Simulation summary

transition-state theory on HSE06-D3(BJ)//r2SCAN+rVV10 predicts that the ligand transfer F* + Hhfac → hfac* + HF, which hands hfac to a top Hf atom (originally bonded to 5 F and 3 O) on fluorinated monoclinic HfO2(-111), with 18.3 F per nm² (1.31 nm² cell) (remark: r2SCAN+rVV10 missed its lab check on barriers; the barrier may be largely the molecule's release from another site; the starting site has a lower form; the surface is metastable, as it has a lower form) has a log10 of the pseudo-first-order rate constant in s⁻¹ per free site, from the gas at 1 Torr and 150 °C of -7.1, a log10 of the pseudo-first-order rate constant in s⁻¹ per free site, from the gas at 1 Torr and 250 °C of -5.9, a log10 of the pseudo-first-order rate constant in s⁻¹ per free site, from the gas at 1 Torr and 350 °C of -5.1, a log10 of the kinetic constant in s⁻¹ for the adsorbed molecule passing over the barrier at 150 °C of -1.5, a log10 of the kinetic constant in s⁻¹ for the adsorbed molecule passing over the barrier at 250 °C of 1.2 and a log10 of the kinetic constant in s⁻¹ for the adsorbed molecule passing over the barrier at 350 °C of 3.0.